compound; system; functional; remark; result
cadmium-doped γ-InSe, R3m, with Cd substituting for 3.12% of the In atoms (5.3×10²⁰ /cm³); bulk layered crystal, periodic array of neutral dopants, site beside 3 Se and 1 In (in its layer's lower half, along z), at the undoped r2SCAN+rVV10 lattice, site symmetry 3m, no spin-orbit coupling; r²SCAN on r²SCAN+rVV10 geometries; "not checked against measurements; another form is close in energy, and other methods may prefer it"; "band velocity relative to the undoped band's (corrected for the array's band folding, at the Fermi surface) 0.98; spectral weight kept by the unfolded band (at the Fermi surface) 85 %; share of the band on Cd (at the Fermi surface) 3.6 %; share of the band on the replaced atom before doping (at the Fermi surface) 0.9 %"
Ce-substituted beta-Ga₂O₃ (C2/m, Ga-site fraction 1.67%, dopant concentration 6.3×10²⁰ cm⁻³); periodic array of neutral dopants, site beside 6 O, at the undoped r2SCAN lattice, no spin-orbit coupling; TASK on r²SCAN geometries; "not checked against measurements; dopant states pin the Fermi level, so the carrier count is an estimate"; "band velocity relative to the undoped band's (corrected for the array's band folding, conduction band, at the level that 0.5 electrons per dopant would reach) 0.99; spectral weight kept by the unfolded band (conduction band, at the level that 0.5 electrons per dopant would reach) 95 %; share of the band on Ce (conduction band, at the level that 0.5 electrons per dopant would reach) 0.8 %; share of the band on the replaced atom before doping (conduction band, at the level that 0.5 electrons per dopant would reach) 1.0 %"
Ga-doped wurtzite CdS (P6₃mc) with Ga on 1.39% of the Cd sites (2.8×10²⁰ cm⁻³); periodic array of neutral dopants, at the undoped r2SCAN+rVV10 lattice, no spin-orbit coupling; TASK on r²SCAN geometries; not checked against measurements; "band velocity relative to the undoped band's (corrected for the array's band folding, at the Fermi surface) 0.97; spectral weight kept by the unfolded band (at the Fermi surface) 89 %; share of the band on Ga (at the Fermi surface) 5.9 %; share of the band on the replaced atom before doping (at the Fermi surface) 0.7 %"
α-Ga₂O₃ (R-3c) with 1.56 % of the Ga atoms substituted by W, i.e. 6.5×10²⁰ W per cm³; periodic array of neutral dopants, at the undoped r2SCAN lattice, no spin-orbit coupling; DFT (r2SCAN); not checked against measurements; "band velocity relative to the undoped band's (corrected for the array's band folding, conduction band, at the level that one electron per dopant would reach) 0.99; spectral weight kept by the unfolded band (conduction band, at the level that one electron per dopant would reach) 99 %; share of the band on W (conduction band, at the level that one electron per dopant would reach) 0.3 %; share of the band on the replaced atom before doping (conduction band, at the level that one electron per dopant would reach) 0.8 %"
cubic SrTiO3 (Pm-3m) with Sn on 3.7% of the Ti sites (6.2×10²⁰ cm⁻³); periodic array of neutral dopants, at the undoped r2SCAN lattice, no spin-orbit coupling; LAK on r²SCAN geometries; "not checked against measurements; forms that distort the whole host were lower"; "band velocity relative to the undoped band's (corrected for the array's band folding, conduction band, at the level that one electron per dopant would reach) 1.01; spectral weight kept by the unfolded band (conduction band, at the level that one electron per dopant would reach) 75 %; share of the band on Sn (conduction band, at the level that one electron per dopant would reach) 0.0 %; share of the band on the replaced atom before doping (conduction band, at the level that one electron per dopant would reach) 3.6 %"
F-43m BAs host with magnesium incorporated at 1.56% of the boron lattice positions (5.7×10²⁰ cm⁻³); periodic array of neutral dopants, at the undoped r2SCAN lattice, no spin-orbit coupling; TASK on r²SCAN geometries; "not checked against measurements; the mass is rough, as the band is strongly mixed"; band velocity relative to the undoped band's (corrected for the array's band folding, at the Fermi surface) 0.82
2H-MoTe₂:Se (P63/mmc, [Se] = 5.4×10²⁰ cm⁻³, 2.08% of Te sites); bulk layered crystal, periodic array of neutral dopants, at the undoped r2SCAN+rVV10 lattice, no spin-orbit coupling; LAK on r²SCAN+rVV10 geometries; not checked against measurements; "band velocity relative to the undoped band's (corrected for the array's band folding, conduction band, at the level that one electron per dopant would reach) 0.99; spectral weight kept by the unfolded band (conduction band, at the level that one electron per dopant would reach) 98 %; share of the band on Se (conduction band, at the level that one electron per dopant would reach) 0.4 %; share of the band on the replaced atom before doping (conduction band, at the level that one electron per dopant would reach) 0.5 %"
InGaZnO4 (R3m) with S on 1.56% of the O sites (7.7×10²⁰ cm⁻³); crystal with Ga and Zn in separate layers, periodic array of neutral dopants, site beside 1 Ga and 3 Zn, at the undoped r2SCAN lattice, site symmetry 3m, no spin-orbit coupling; TASK on r²SCAN geometries; "not checked against measurements; another form is close in energy, and other methods may prefer it"; "band velocity relative to the undoped band's (corrected for the array's band folding, conduction band, at the level that one electron per dopant would reach) 1.01; spectral weight kept by the unfolded band (conduction band, at the level that one electron per dopant would reach) 98 %; share of the band on S (conduction band, at the level that one electron per dopant would reach) 0.9 %; share of the band on the replaced atom before doping (conduction band, at the level that one electron per dopant would reach) 0.7 %"
P-4m2 phase of Si₃Ge with thallium substituted for 3.12% of its germanium atoms (3.8×10²⁰ dopants per cm³); ordered alloy, periodic array of neutral dopants, at the undoped r2SCAN lattice, no spin-orbit coupling; LAK on r²SCAN geometries; "not checked against measurements; the mass is rough, as the band is strongly mixed"; band velocity relative to the undoped band's (corrected for the array's band folding, at the Fermi surface) 0.88
BAs (F-43m) with Mg on 3.12% of the B sites (1.1×10²¹ cm⁻³); periodic array of neutral dopants, at the undoped r2SCAN lattice, no spin-orbit coupling; LAK on r²SCAN geometries; "not checked against measurements; the mass is rough, as the band is strongly mixed"; band velocity relative to the undoped band's (corrected for the array's band folding, at the Fermi surface) 0.86
Zn₂SnO₄ (P₄₁₂₂) with 25% of the Sn sites occupied by W (3.1×10²¹ cm⁻³); periodic array of neutral dopants, at the undoped r2SCAN lattice, no spin-orbit coupling; TASK on r²SCAN geometries; not checked against measurements; "band velocity relative to the undoped band's (corrected for the array's band folding, conduction band, at the level that one electron per dopant would reach) 0.98; spectral weight kept by the unfolded band (conduction band, at the level that one electron per dopant would reach) 86 %; share of the band on W (conduction band, at the level that one electron per dopant would reach) 4.3 %; share of the band on the replaced atom before doping (conduction band, at the level that one electron per dopant would reach) 6.4 %"
ZnO (space group P63mc) with 1.39% La occupancy of the Zn sites (5.9×10²⁰ La atoms per cm³); periodic array of neutral dopants, at the undoped r2SCAN lattice, no spin-orbit coupling; LAK on r²SCAN geometries; not checked against measurements; "band velocity relative to the undoped band's (corrected for the array's band folding, at the Fermi surface) 0.99; spectral weight kept by the unfolded band (at the Fermi surface) 97 %; share of the band on La (at the Fermi surface) 0.6 %; share of the band on the replaced atom before doping (at the Fermi surface) 0.7 %"
F-43m CdTe host with phosphorus incorporated at 3.12% of the tellurium lattice positions (4.5×10²⁰ cm⁻³); periodic array of neutral dopants, at the undoped r2SCAN+rVV10 lattice, no spin-orbit coupling; TASK on r²SCAN geometries; not checked against measurements; "band velocity relative to the undoped band's (corrected for the array's band folding, at the Fermi surface) 0.98; spectral weight kept by the unfolded band (at the Fermi surface) 93 %; share of the band on P (at the Fermi surface) 5.1 %; share of the band on the replaced atom before doping (at the Fermi surface) 2.6 %"
cubic BN (F-43m) doped with Sn on 6.25% of the B sites (5.3×10²¹ cm⁻³); periodic array of neutral dopants, at the undoped r2SCAN lattice, no spin-orbit coupling; DFT (r2SCAN); not checked against measurements; "band velocity relative to the undoped band's (corrected for the array's band folding, at the Fermi surface) 0.82; spectral weight kept by the unfolded band (at the Fermi surface) 71 %; share of the band on Sn (at the Fermi surface) 18 %; share of the band on the replaced atom before doping (at the Fermi surface) 4.1 %"
SnO₂ (space group P42/mnm) with 2.08% of the Sn atoms replaced by P (5.7×10²⁰ cm⁻³); periodic array of neutral dopants, at the undoped r2SCAN lattice, no spin-orbit coupling; TASK on r²SCAN geometries; not checked against measurements; "band velocity relative to the undoped band's (corrected for the array's band folding, at the Fermi surface) 1.01; spectral weight kept by the unfolded band (at the Fermi surface) 97 %; share of the band on P (at the Fermi surface) 1.6 %; share of the band on the replaced atom before doping (at the Fermi surface) 1.2 %"
2H-MoSe₂:O (P63/mmc, [O] = 6.7×10²⁰ cm⁻³, 2.08% of Se sites); bulk layered crystal, periodic array of neutral dopants, at the undoped r2SCAN+rVV10 lattice, no spin-orbit coupling; r²SCAN on r²SCAN+rVV10 geometries; not checked against measurements; "band velocity relative to the undoped band's (corrected for the array's band folding, conduction band, at the level that one electron per dopant would reach) 0.92; spectral weight kept by the unfolded band (conduction band, at the level that one electron per dopant would reach) 88 %; share of the band on O (conduction band, at the level that one electron per dopant would reach) 0.6 %; share of the band on the replaced atom before doping (conduction band, at the level that one electron per dopant would reach) 0.5 %"
O-doped 4H-SiC (P6₃mc, 1.3×10²¹ cm⁻³, 2.78% of Si sites substituted); periodic array of neutral dopants, site beside 4 C (hexagonal), at the undoped r2SCAN lattice, site symmetry m, no spin-orbit coupling; DFT (r2SCAN); "not checked against measurements; another form is close in energy, and other methods may prefer it"; "band velocity relative to the undoped band's (corrected for the array's band folding, conduction band, at the level that one electron per dopant would reach) 0.93; spectral weight kept by the unfolded band (conduction band, at the level that one electron per dopant would reach) 82 %; share of the band on O (conduction band, at the level that one electron per dopant would reach) 1.9 %; share of the band on the replaced atom before doping (conduction band, at the level that one electron per dopant would reach) 1.9 %"
GaN (P63mc) with Hf on 6.25% of the Ga sites (2.7×10²¹ cm⁻³); periodic array of neutral dopants, at the undoped r2SCAN lattice, no spin-orbit coupling; TASK on r²SCAN geometries; "not checked against measurements; the mass is rough, as the band is strongly mixed"; band velocity relative to the undoped band's (corrected for the array's band folding, at the Fermi surface) 0.88
Ta-doped rutile GeO₂ (P42/mnm) with 6.25% of the Ge sites substituted (2.2×10²¹ cm⁻³); periodic array of neutral dopants, at the undoped r2SCAN lattice, no spin-orbit coupling; HSE06 on r²SCAN geometries; not checked against measurements; "band velocity relative to the undoped band's (corrected for the array's band folding, conduction band, at the level that one electron per dopant would reach) 0.98; spectral weight kept by the unfolded band (conduction band, at the level that one electron per dopant would reach) 91 %; share of the band on Ta (conduction band, at the level that one electron per dopant would reach) 1.2 %; share of the band on the replaced atom before doping (conduction band, at the level that one electron per dopant would reach) 3.4 %"
cubic BN (F-43m) doped with Si on 3.12% of the B sites (2.7×10²¹ cm⁻³); periodic array of neutral dopants, at the undoped r2SCAN lattice, no spin-orbit coupling; HSE06 on r²SCAN geometries; not checked against measurements; "band velocity relative to the undoped band's (corrected for the array's band folding, at the Fermi surface) 1.01; spectral weight kept by the unfolded band (at the Fermi surface) 93 %; share of the band on Si (at the Fermi surface) 11 %; share of the band on the replaced atom before doping (at the Fermi surface) 1.9 %"
diamond-structure Ge (Fd-3m) in which Be replaces 1.56% of the atoms (N_Be = 6.8×10²⁰ cm⁻³); periodic array of neutral dopants, at the undoped r2SCAN lattice, no spin-orbit coupling, conduction band edge taken at L; HSE06 on r²SCAN geometries; not checked against measurements; "band velocity relative to the undoped band's (corrected for the array's band folding, at the Fermi surface) 1.01; spectral weight kept by the unfolded band (at the Fermi surface) 94 %; share of the band on Be (at the Fermi surface) 2.4 %; share of the band on the replaced atom before doping (at the Fermi surface) 1.6 %"
MgZnO2 (Pmc21) with Ce on 6.25% of the Mg sites (1.3×10²¹ cm⁻³); ordered alloy, periodic array of neutral dopants, at the undoped r2SCAN lattice, no spin-orbit coupling; TASK on r²SCAN geometries; "not checked against measurements; the mass is rough, as the band is strongly mixed"; band velocity relative to the undoped band's (corrected for the array's band folding, at the Fermi surface) 0.87
Ce_Mg-doped MgZnO₂ (Pmc21) at 12.5% site fraction, 2.6×10²¹ Ce/cm³; ordered alloy, periodic array of neutral dopants, at the undoped r2SCAN lattice, no spin-orbit coupling; TASK on r²SCAN geometries; "not checked against measurements; the mass is rough, as the band is strongly mixed"; band velocity relative to the undoped band's (corrected for the array's band folding, at the Fermi surface) 0.80
F-43m CdTe host with bromine incorporated at 3.12% of the tellurium lattice positions (4.5×10²⁰ cm⁻³); periodic array of neutral dopants, at the undoped r2SCAN+rVV10 lattice, no spin-orbit coupling; HSE06 on r²SCAN geometries; not checked against measurements; "band velocity relative to the undoped band's (corrected for the array's band folding, at the Fermi surface) 0.97; spectral weight kept by the unfolded band (at the Fermi surface) 86 %; share of the band on Br (at the Fermi surface) 2.7 %; share of the band on the replaced atom before doping (at the Fermi surface) 1.7 %"